Zr₃RuGa₃Ge₂ (space group P6̄2m) | DFT-r2SCAN | modulus of rigidity: 38.0 GPa | Young's modulus of elasticity: 104 GPa | Ranganathan–Ostoja-Starzewski anisotropy index: 2.0
alpha-quartz GeO2 (space group P3121), Tb on Ge's site, in the growth that favours it most | r2SCAN with HSE06 band edges (remark: further charges may be stable) | formation energy with the Fermi level at midgap: 3.44 eV
Mg₆IrIn₂ (space group P6̄2m), Ir-193 Moessbauer spectrometry | DFT-r2SCAN | Ir quadrupole splitting: 0.64 mm/s | electric field gradient V_zz at Ir: 4.16 ×10²¹ V/m² | (V_xx − V_yy)/V_zz at the Ir site: 0.00
Ca2CuGe3 (space group P6/mmm) | DFT-r2SCAN | fraction of daylight transmitted by a 10-nm-thick film: 36 %
Co₂Ir₃Pt₂ (space group Cmmm) | r2SCAN+SOC | MAE per unit volume: 2.64 MJ/m³ | E_MAE: 0.80 meV per magnetic atom
MoFe₁₄Ge (space group Cmmm) | r2SCAN+SOC | Mo orbital moment for magnetization along the c axis: 0.022 μ_B | μ_orb of Mo (spins ∥ b): 0.007 μ_B
Au₂PuBr₆ (space group C2/c), Au-197 Moessbauer spectrometry | r2SCAN+rVV10 | Au quadrupole splitting: -3.24 mm/s | electric field gradient V_zz at Au: -29.9 ×10²¹ V/m² | (V_xx − V_yy)/V_zz at the Au site: 0.38
MnPt₆Sn (space group P4/mmm) | r2SCAN+SOC | Mn orbital moment for magnetization along the c axis: 0.028 μ_B | Sn orbital moment for magnetization along the c axis: -0.003 μ_B | μ_orb of Mn (spins ∥ a): 0.029 μ_B | μ_orb of Sn (spins ∥ a): -0.002 μ_B
CaBi(BO₃)₂ (space group R3̄) | DFT-HSE06 | calculated smallest direct band-gap energy E_g,dir: 1.28 eV | calculated band gap including spin-orbit coupling: 0.98 eV
MnNi₅Zn₂ (space group I4/mmm) | r2SCAN+SOC | MAE per unit volume: 0.0008 MJ/m³ | E_MAE: 0.0002 meV per magnetic atom
Rb2Rh2NpS6 (space group C2/m), 237Np Mössbauer spectrum | DFT-r2SCAN | Np IS vs. NpAl₂: -5 mm/s
AgCd₃Hf₃F₂₀ (space group P6₃/m) | r2SCAN shifted to the HSE06 gap | V-number: 3.7
Fe₂Pd₈In (space group C2/m) | r2SCAN+SOC | μ_orb of Fe (spins ∥ b): 0.055 μ_B | orbital moment per Fe atom for M ∥ [0.13 0 1]: 0.061 μ_B
La₇TcCl₁₂ (space group R3̄) | r2SCAN+rVV10 | volume: 32 Å3/atom
PaCo₂Ir (space group P4/mmm) | DFT-r2SCAN | electric field gradient V_zz at Ir: -21.0 ×10²¹ V/m² | (V_xx − V_yy)/V_zz at the Ir site: 0.00
amorphous Sb₀.₁₆Te₀.₄₄Se₀.₄ | DFT-r2SCAN | static relative permittivity: 29.525